Calculated properties

Mg (Im-3m), r2SCAN structure
functional: LAK + Boltzmann transport with a constant mean free path
remark: the same calculation in r2SCAN missed its lab check; the lattice has imaginary phonons at 295 K in one or more functionals
apparent Hall density at T = 295 K based on the magnitude of the average R_H: 11.2 ×10²² cm⁻³
Hall mobility per nm of mean free path at 295 K: 0.606 cm2/V·s